DFT results

According to collision-limit rate theory on r2SCAN-D4//ωB97X-D3(BJ), the gas-phase ligand exchange Zr(CH3)2Cl2 + Al(CH3)3 → Zr(CH3)3Cl + Al(CH3)2Cl (remark: not checked against measurements; no saddle was found, and the real rate may be far lower) has a log10 k$_∞$ at 100 °C (upper limit, k$_∞$ in cm³ molecule⁻¹ s⁻¹) of -14.0, a log10 k$_∞$ at 200 °C (upper limit, k$_∞$ in cm³ molecule⁻¹ s⁻¹) of -12.8, a log10 k$_∞$ at 300 °C (upper limit, k$_∞$ in cm³ molecule⁻¹ s⁻¹) of -12.1 and a log10 k$_∞$ at 400 °C (upper limit, k$_∞$ in cm³ molecule⁻¹ s⁻¹) of -11.5.
At the collision-limit rate theory on PW6B95-D3(BJ)//ωB97X-D3(BJ) level, the gas-phase protolysis InCl2F + HF → InClF2 + HCl (remark: the same calculation in ωB97M-V missed its lab check on rates; no saddle was found, and the real rate may be far lower) shows a log10 k$_∞$ at 100 °C (upper limit, k$_∞$ in cm³ molecule⁻¹ s⁻¹) of -17.3, a log10 k$_∞$ at 200 °C (upper limit, k$_∞$ in cm³ molecule⁻¹ s⁻¹) of -15.6, a log10 k$_∞$ at 300 °C (upper limit, k$_∞$ in cm³ molecule⁻¹ s⁻¹) of -14.4 and a log10 k$_∞$ at 400 °C (upper limit, k$_∞$ in cm³ molecule⁻¹ s⁻¹) of -13.6.
According to collision-limit rate theory on ωB97M-V//ωB97X-D3(BJ), the gas-phase insertion reaction of SiF$_2$ with Ta(CH$_3$)$_3$Cl$_2$ giving Ta(SiClF$_2$)(CH$_3$)$_3$Cl (remark: this method missed its lab check on rates; no saddle was found, and the real rate may be far lower; may be far slower at low pressure) has a log10 k$_∞$ at 100 °C (upper limit, k$_∞$ in cm³ molecule⁻¹ s⁻¹) of -9.5, a log10 k$_∞$ at 200 °C (upper limit, k$_∞$ in cm³ molecule⁻¹ s⁻¹) of -9.5, a log10 k$_∞$ at 300 °C (upper limit, k$_∞$ in cm³ molecule⁻¹ s⁻¹) of -9.5 and a log10 k$_∞$ at 400 °C (upper limit, k$_∞$ in cm³ molecule⁻¹ s⁻¹) of -9.8.
At the collision-limit rate theory on ωB97M-V//ωB97X-D3(BJ) level, the gas-phase protolysis RhClF2 + HF → RhF3 + HCl (remark: this method missed its lab check on rates; no saddle was found, and the real rate may be far lower) shows a log10 k$_∞$ at 100 °C (upper limit, k$_∞$ in cm³ molecule⁻¹ s⁻¹) of -20.4, a log10 k$_∞$ at 200 °C (upper limit, k$_∞$ in cm³ molecule⁻¹ s⁻¹) of -18.0, a log10 k$_∞$ at 300 °C (upper limit, k$_∞$ in cm³ molecule⁻¹ s⁻¹) of -16.4 and a log10 k$_∞$ at 400 °C (upper limit, k$_∞$ in cm³ molecule⁻¹ s⁻¹) of -15.3.
According to collision-limit rate theory on r2SCAN-D4//ωB97X-D3(BJ), the metathesis reaction HfH$_3$Cl + BH$_3$ → HfH$_4$ + BH$_2$Cl in the gas phase (remark: not checked against measurements; no saddle was found, and the real rate may be far lower; the pair may be trapped as a complex) has a log10 k$_∞$ at 100 °C (upper limit, k$_∞$ in cm³ molecule⁻¹ s⁻¹) of -27.3, a log10 k$_∞$ at 200 °C (upper limit, k$_∞$ in cm³ molecule⁻¹ s⁻¹) of -23.5, a log10 k$_∞$ at 300 °C (upper limit, k$_∞$ in cm³ molecule⁻¹ s⁻¹) of -21.0 and a log10 k$_∞$ at 400 °C (upper limit, k$_∞$ in cm³ molecule⁻¹ s⁻¹) of -19.3.
According to collision-limit rate theory on PBE0-D3(BJ)//ωB97X-D3(BJ), the gas-phase protolysis Cu(dmap)2 + H2O2 → Cu(dmap)(OOH) + Hdmap (Hdmap: 1-dimethylamino-2-propanol, dmap: 1-dimethylamino-2-propoxide) (remark: the same calculation in ωB97M-V missed its lab check on rates; no saddle was found, and the real rate may be far lower) has a log10 k$_∞$ at 100 °C (upper limit, k$_∞$ in cm³ molecule⁻¹ s⁻¹) of -15.8, a log10 k$_∞$ at 200 °C (upper limit, k$_∞$ in cm³ molecule⁻¹ s⁻¹) of -13.9, a log10 k$_∞$ at 300 °C (upper limit, k$_∞$ in cm³ molecule⁻¹ s⁻¹) of -12.7 and a log10 k$_∞$ at 400 °C (upper limit, k$_∞$ in cm³ molecule⁻¹ s⁻¹) of -11.8.
At the collision-limit rate theory on r2SCAN-D4//ωB97X-D3(BJ) level, the gas-phase protolysis ScCl2I + HI → ScClI2 + HCl (remark: the same calculation in ωB97M-V missed its lab check on rates; no saddle was found, and the real rate may be far lower) shows a log10 k$_∞$ at 100 °C (upper limit, k$_∞$ in cm³ molecule⁻¹ s⁻¹) of -11.3, a log10 k$_∞$ at 200 °C (upper limit, k$_∞$ in cm³ molecule⁻¹ s⁻¹) of -10.9, a log10 k$_∞$ at 300 °C (upper limit, k$_∞$ in cm³ molecule⁻¹ s⁻¹) of -10.7 and a log10 k$_∞$ at 400 °C (upper limit, k$_∞$ in cm³ molecule⁻¹ s⁻¹) of -10.5.